Computed values

Crystal & Symmetry & System & expt. & Functional & Remark & Electron affinity [eV] \\
\hline
Ba$_{2}$CdAs$_{2}$ & Cmc2$_{1}$ & (100)-oriented surface, 9.1 Å thin film & - & PBEsol & - & 2.9 \\
ordered Hf$_{0.6}$Zr$_{0.4}$S$_{2}$ & C2/m & freestanding sheet, 1-layer slab & - & PBE+D3(BJ) & - & 5.2 \\
BiSbTe$_{3}$ & P2/m & freestanding sheet, 2 monolayers & - & PBE+D3(BJ) & - & 4.3 \\
Ga2PAs & P3m1 & (11-20) surface, 3.9 Å film & - & revPBE & - & 3.5 \\
KAlMo2O8 & P-3m1 & (10-10) surface, 4.9 Å film & - & PBEsol & - & 5.9 \\
ScCl$_{3}$ (scandium trichloride) & - & freestanding sheet & - & HSE03 & - & 3.8 \\
ordered Ga$_{0.75}$Al$_{0.25}$As & P3m1 & (11$\bar{2}$0)-oriented surface, 4.1 Å thin film & - & PBE0@PBE & - & 3.1 \\
W$_{2}$MoS$_{3}$Se$_{3}$ & - & freestanding sheet & - & r2SCAN & doubtful & 3.8 \\
ilmenite-type zinc tin trioxide & - & (0001)-oriented surface, 18.7 Å thin film & - & PBE+D3 & - & 4.9 \\
SiO2 & P21 & (100) surface, 4.4 Å film & SiO2 (phase not stated): electron affinity 0.9 eV & RPBE & - & 2.5 \\
rutile-type zirconium oxide & P4$_{2}$/mnm & (001)-oriented surface, 9.7 Å thin film & ZrO2 (phase not stated): electron affinity 2.07 eV & RPBE & - & 2.0 \\
BePdF6 & R-3 & (11-20) surface, 9.6 Å film & - & PBE & - & 9.0 \\
WS2 & - & neutral S vacancy in a sheet, 36-atom cell & - & PBE & - & 4.4 \\
M'-YTaO4 & P2/c & (010) surface, 11.1 Å film & - & PBE & - & 3.4 \\
quartz-type germanium oxide & - & (0001)-oriented surface, 9.6 Å thin film & - & rev-vdW-DF2 & - & 5.1 \\
CsTlClI & P4mm & (110)-oriented surface, 10.3 Å thin film & - & HSE06@PBE & - & 1.9 \\